DFT results

Formula	Space group	System	Theory	Remark	E_form [eV/atom]	measured
hexagonal CaCdPH	P63mc, #186	-	r2SCAN	-	-0.69	-
Zr6CBi	R-3	-	PBEsol	-	-0.36	-
HgAsP	C2	-	LDA	doubtful: it includes the strain energy of another functional's geometry	0.09	-
orthorhombic InAl3NAs3	Pmm2, #25	-	PBEsol	-	-0.37	-
monoclinic GdLu5N6	C2/m, #12	-	r2SCAN	-	-2.02	-
tetragonal CIN	P4/nmm, #129	-	r²SCAN+D3(BJ)	-	0.44	CIN (R3m): formation enthalpy = 39.71 kcal/mol (298 K)
rhombohedral In5N2PAs2	R3m, #160	-	PBEsol	-	0.06	-
Cs2TeCl4Br2	I4/mmm	-	PBEsol	-	-1.35	-
tetragonal ZrTiPd2Cu2Al2	P-4m2, #115	-	PBEsol	-	-0.59	-
monoclinic PtSeS	Pm, #6	ordered Pm structure with 46% unlike-atom pairs	rev-vdW-DF2	-	-0.41	-
tetragonal Sb3Cl14Br	I4/m, #87	-	MACE-MPA-0+D3(BJ) (machine-learned potential)	-	-0.82	-
orthorhombic Mn3Pt2PdNi6	Pmm2, #25	-	HSE06	doubtful: it includes the strain energy of another functional's geometry	-0.38	-
Cr5Co	Cmmm	-	MACE-MPA-0 (machine-learned potential)	not the ground state	0.09	-
trigonal In3AlSb2As2	P3m1, #156	-	PBEsol+D3(BJ)	-	-0.06	-
monoclinic Y3Sc3C2	C2/m, #12	ordered C2/m structure with 61% unlike-atom pairs	TM	doubtful: it includes the strain energy of another functional's geometry	-0.26	-
rhombohedral MnZrF6	R-3, #148	-	PBEsol	-	-3.18	-
tetragonal Sc5Sb4S	I4/mmm, #139	-	PBEsol	-	-1.15	-
tetragonal Ir5Al	P4/mmm, #123	-	HSE06	-	0.04	-
WMo2S2Te4	P3m1	-	r²SCAN+D3(BJ)	-	-0.44	-
InYS2	Cmme	-	HSE06	doubtful: it includes the strain energy of another functional's geometry	-1.32	-
rhombohedral KLi2LaI6	R3, #146	-	MACE-MPA-0 (machine-learned potential)	-	-1.52	-
monoclinic V2Ni7	C2/m, #12	-	LAK	doubtful: it includes the strain energy of another functional's geometry	0.05	-
tetragonal ScPtNiGe2	I-4m2, #119	-	OFR2	doubtful: it includes the strain energy of another functional's geometry	-0.61	-
rhombohedral Al4BP5	R3m, #160	-	HSE06	-	-0.51	-
tetragonal Ta3V4	I4/mmm, #139	-	MACE-MPA-0 (machine-learned potential)	-	0.03	-
BaIrGa2	Cmmm	-	LDA	doubtful: it includes the strain energy of another functional's geometry	-0.45	-
BaMnBi2O8	C2/m	-	HSE06	-	-1.23	-
Hg2Be2S3Te	P4mm	-	PBEsol+D3(BJ)	doubtful: it includes the strain energy of another functional's geometry	-0.27	-
monoclinic In2Al2Se3Te	Pm, #6	-	SevenNet-l3i5+D3(BJ) (machine-learned potential)	-	-0.50	-
SnTe	P63/mmc	-	SCAN	doubtful: it includes the strain energy of another functional's geometry	-0.14	SnTe (NaCl structure (B1), Fm-3m): formation enthalpy = -61.2 kJ/mol (298 K)
trigonal AlGa2N3	P-3m1, #164	-	LDA	-	-0.46	-
rhombohedral Ca2MgRhO6	R-3, #148	-	PBEsol	-	-2.07	-